At the LDA level, a N atom occupying an O lattice site (NO) (next to 3 Cd and 1 Zn) in ordered Cd₀.₅Zn₀.₅O (space group No. 160) (1 in 16) shows a total magnetization of the cell of 1.031 Bohr magnetons and a maximum spin magnetic moment on a single atom of 0.685 Bohr magnetons.
At the r2SCAN level, a neutral Cu interstitial in KVS2O8 (space group C2/m) (36-atom cell) shows a total magnetization of the cell of 7 Bohr magnetons and a maximum spin magnetic moment on a single atom of 2.003 Bohr magnetons.
At the PBEsol level, Mg substituting for Mn (site 1 of 2) in CoMn2TiO6 (space group R3) (1 in 8) (remark: doubtful: the moment doesn't fit the electron count, so bands are partly filled on this k-mesh) shows a total magnetization of the cell of 18.34 Bohr magnetons and a maximum spin magnetic moment on a single atom of 3.698 Bohr magnetons.
According to r2SCAN, a neutral I vacancy in a sheet of CoTeI (36-atom cell) has a total magnetization of the cell of 1 Bohr magnetons and a maximum spin magnetic moment on a single atom of 0.659 Bohr magnetons.